DFT results

An O atom (bonded to 3 In and 1 Zn; 3.43 Å from the defect) at interstitial H (charge -1; as a hydroxyl; nearest metals Zn at 2.5 Å, Ga at 2.7 Å, Ga at 2.8 Å, Zn at 2.8 Å and In at 2.9 Å) in amorphous phase of InGaZnO4 (3 K/ps quench) was studied in LAK on r2SCAN geometries (remark: such values missed their lab check; a learned potential made the glass; metals trap two of the electrons, and in HSE06 such forms are almost never as stable as charge +1), where its oxygen-17 quadrupolar coupling C_Q equals 1.33 MHz.